Simulation summary

With HSE06 on r2SCAN geometries, we obtain for a Zn atom (bonded to 3 O; 3.60 Å from the defect) at an O vacancy (charge +2; the missing O was bonded to 1 Ga and 3 Zn; nearest metals Ga at 2.0 Å, Zn at 2.1 Å, Zn at 2.6 Å, Zn at 2.7 Å and Ga at 3.2 Å) in a-GaZnO (Ga:Zn = 1:5) (remark: such values missed their lab check; a learned potential made the glass) a quadrupole coupling C_Q of ⁶⁷Zn of 49.1 MHz.